| compound | space group | system | theory | remark | result |
|---|---|---|---|---|---|
| SnSi2Ge3 | I-4m2, tetragonal | - | GFN1-xTB (tight binding) | - | compression modulus 73 GPa |
| Cd2SeTe | P-4m2 | -0.8% biaxial strain in the (001) plane | DFT (PBEsol) | - | strain perpendicular to the (001) plane 1.130 % |
| CrMoN2 | Pmm2, orthorhombic | - | DFT (PBEsol) | - | density 8.188 g/cc; avg. NN distance rNN 2.076 Å; a-axis lattice constant 2.707 Å; unit cell dimension b 2.767 Å; cell length c 4.763 Å; avg. NN distance at the Cr site (6 neighbors) 2.065 Å |
| L11 NiCu | R-3m | at 4.5 GPa | EAM (force field) | - | mean atomic volume 11 Å³/atom |
| Ag2PdSn | Pm | - | MACE-MPA-0 (machine-learned potential) | - | G_VRH 20.53 GPa; Hill Young's modulus EH 56.64 GPa; ν (Hill average) 0.380; speed of sound (longitudinal, polycrystalline) 3.256 km s⁻¹; shear sound speed (polycrystalline) 1.435 km s⁻¹; elastic-constant Debye temperature TD 182.8 K |
| TaAsO5 | Pnma, orthorhombic | applied [100]–[001] shear of +1.2% | HSE06@PBE | - | computed band gap 4.9 eV |
| SiGe | P6_3/mmc, hexagonal | - | GFN1-xTB (tight binding) | - | mean atomic volume 19 Å³/atom |
| Si3GeAs4SeO | P1, triclinic | - | DFT (PBEsol) | doubtful | mh* (harmonic average over directions) 0.272 m0 |